Calculated properties

| formula | functional | HSE06 electron affinity [eV] | IP (HSE06, most stable facet) [eV] |
|---|---|---|---|
| (100)-oriented defect chalcopyrite Al₂HgSe₄ surface | HSE06, with the vacuum from r2SCAN | 4.77 | 7.20 |